Computed values

r2SCAN+rVV10 predicts that the etch step (*Si)2SiBr2 + HCl(g) → (*Si)SiBr2Cl + *SiH (HCl breaking the Si-Si back bond; once the site has reacted with 1 Br2) on Si(100)-(2×1), with one Br on each dimer atom (1.18 nm² cell) (remark: includes the strain of a crowded layer; one ligand starts as a bridge to another atom) has a change in outward dipole moment per cell from the initial surface to the transition state of -0.09 e Å, a TS Hirshfeld charge (reacting Cl atom) of -0.16 e, a TS Hirshfeld charge (reacting H atom) of -0.03 e and a change in the slab's outward dipole per simulation cell from the unreacted surface to the products before desorption of 0.01 e Å.